Simulation summary

Sc5O2N3 in C2/m, No. 12 / r²SCAN / density: 4.44 g/cm3 / E_hull (compound itself excluded from the hull): 2 meV/atom / cohesive energy Ec: 6.69 eV per atom / DOS(EF): 0.22 per eV per atom
CsRh14Te2 in P4/mmm, No. 123 / r2SCAN+rVV10 / density: 10.35 g/cm3 / E_hull (compound itself excluded from the hull): 57 meV/atom / cohesive energy Ec: 5.26 eV per atom / DOS(EF): 1.02 per eV per atom
BiAsO3 in P21/c, No. 14 / r²SCAN / density: 6.40 g/cm3 / E_hull (compound itself excluded from the hull): 34 meV/atom / cohesive energy Ec: 4.04 eV per atom
Sc3V7C8 in I4/m / r²SCAN / density: 4.97 g/cm3 / E_hull (compound itself excluded from the hull): 17 meV/atom / cohesive energy Ec: 6.52 eV per atom / DOS(EF): 0.32 per eV per atom
NaNb12C9S6 in P-31m / r²SCAN / density: 5.84 g/cm3 / E_hull (compound itself excluded from the hull): 2 meV/atom / cohesive energy Ec: 6.78 eV per atom / DOS(EF): 0.10 per eV per atom
Ag15CuTa15NbO48 in R3 / r2SCANh / density: 9.10 g/cm3
Zr2Ge3 in Pmmn, No. 59 / r²SCAN / density: 7.18 g/cm3 / E_hull (compound itself excluded from the hull): 8 meV/atom / cohesive energy Ec: 5.32 eV per atom / DOS(EF): 0.30 per eV per atom
ordered Sr0.5Ca0.5YSc2Si2S2 in P21/m, No. 11 / r²SCAN / density: 3.68 g/cm3 / E_hull (compound itself excluded from the hull): 32 meV/atom / cohesive energy Ec: 5.27 eV per atom / DOS(EF): 0.36 per eV per atom
Cs9Pd5C5 in R-3, No. 148 / r²SCAN / density: 5.14 g/cm3 / E_hull (compound itself excluded from the hull): 105 meV/atom / cohesive energy Ec: 3.35 eV per atom / DOS(EF): 0.16 per eV per atom
PdW4Mo3S14 in R3, No. 146 / r2SCAN+rVV10 / density: 6.38 g/cm3 / E_hull (compound itself excluded from the hull): 53 meV/atom / cohesive energy Ec: 5.36 eV per atom
MoP2 in Pnma / r²SCAN / density: 5.18 g/cm3 / E_hull (compound itself excluded from the hull): 171 meV/atom / cohesive energy Ec: 4.52 eV per atom / DOS(EF): 0.22 per eV per atom
MgRuGa2 in Fm-3m, No. 225 / r²SCAN / density: 7.43 g/cm3 / cohesive energy Ec: 3.57 eV per atom / DOS(EF): 0.558 per eV per atom
Ca2AsI in R-3m, No. 166 / r²SCAN / density: 3.77 g/cm3 / E_hull (compound itself excluded from the hull): -45 meV/atom / cohesive energy Ec: 3.72 eV per atom
ordered GaGe0.5Si0.5Se in R3m, No. 160 / r2SCAN+rVV10 / density: 4.67 g/cm3 / E_hull (compound itself excluded from the hull): 7 meV/atom / cohesive energy Ec: 3.84 eV per atom
Eu6Cu22Cd in Fm-3m / r²SCAN / density: 8.52 g/cm3 / E_hull (compound itself excluded from the hull): 38 meV/atom / cohesive energy Ec: 3.53 eV per atom / DOS(EF): 0.41 per eV per atom
Li2B3C3 in P63/mcm, No. 193 / PBEsol / density: 2.03 g/cm3 / DOS(EF): 0.21 per eV per atom
fluorite-type LaH2 / r²SCAN / density: 5.15 g/cm3 / cohesive energy Ec: 3.60 eV per atom / DOS(EF): 0.304 per eV per atom [experimental value: density 5.14 g/cm³ (fcc)]
Li2ZnS2 in P42/nmc, No. 137 / r²SCAN / density: 2.78 g/cm3 / E_hull (compound itself excluded from the hull): 90 meV/atom / cohesive energy Ec: 3.31 eV per atom
alphaII-VO(PO4) / r2SCAN+rVV10 / density: 3.51 g/cm3 / E_hull (compound itself excluded from the hull): -80 meV/atom / cohesive energy Ec: 5.72 eV per atom
Cu6Cd6Al5SnS18 in Pm, no spin / r2SCANh / density: 4.17 g/cm3
B1 YN / r²SCAN / density: 5.83 g/cm3 / cohesive energy Ec: 6.41 eV per atom [experimental value: density 5.89 g/cm³ (X-ray density), cohesive energy 1197 kJ/mol, or 6.203 eV per atom (heats of formation)]
Ag2CuSeBr2 in Imm2, No. 44 / r²SCAN / density: 5.61 g/cm3 / E_hull (compound itself excluded from the hull): 88 meV/atom / cohesive energy Ec: 2.75 eV per atom / DOS(EF): 0.61 per eV per atom
TaW2Mo5Ge4Si12 in P4/mmm, No. 123 / r²SCAN / density: 8.24 g/cm3 / E_hull (compound itself excluded from the hull): 49 meV/atom / cohesive energy Ec: 5.47 eV per atom / DOS(EF): 0.11 per eV per atom
Nb2MoSb in P42/mmc, No. 131 / r²SCAN / density: 9.48 g/cm3 / E_hull (compound itself excluded from the hull): 30 meV/atom / cohesive energy Ec: 5.48 eV per atom / DOS(EF): 0.49 per eV per atom
La2HfN3 in C2/m, No. 12 / r²SCAN / density: 8.82 g/cm3 / E_hull (compound itself excluded from the hull): 43 meV/atom / cohesive energy Ec: 6.42 eV per atom / DOS(EF): 0.22 per eV per atom
CsRb(SH)(SeH) in P21 / r2SCAN+rVV10 / density: 3.19 g/cm3 / cohesive energy Ec: 2.89 eV per atom
Ti6Ni17Ge4Si3 in Fmm2, No. 42 / r²SCAN / density: 7.68 g/cm3 / E_hull (compound itself excluded from the hull): 14 meV/atom / cohesive energy Ec: 5.14 eV per atom / DOS(EF): 0.53 per eV per atom
ThRh2As in P21/c / r2SCAN+rVV10 / density: 11.29 g/cm3 / E_hull (compound itself excluded from the hull): 46 meV/atom / cohesive energy Ec: 6.27 eV per atom / DOS(EF): 0.41 per eV per atom
Mn3Al3Ge in P4/nmm / r²SCAN / density: 5.19 g/cm3 / E_hull (compound itself excluded from the hull): 12 meV/atom / cohesive energy Ec: 3.74 eV per atom / DOS(EF): 0.33 per eV per atom
ordered Al2CSe0.5S0.5 in I-4, No. 82 / r²SCAN / density: 3.19 g/cm3 / E_hull (compound itself excluded from the hull): 8 meV/atom / cohesive energy Ec: 5.02 eV per atom
V2O5 in Imm2, No. 44 / r2SCAN+U / density: 3.37 g/cm3 / E_hull (compound itself excluded from the hull): 7 meV/atom [experimental value: V2O5 (orthorhombic, Pmmn): density 3.36 g/cm³]
TaNbReIn in P4/nmm, No. 129 / r²SCAN / density: 12.82 g/cm3 / E_hull (compound itself excluded from the hull): 146 meV/atom / cohesive energy Ec: 6.25 eV per atom / DOS(EF): 0.64 per eV per atom